According to r2SCAN+rVV10, beta-HfNBr (R-3m) has a net magnetization of 0.00 Bohr magnetons per atom.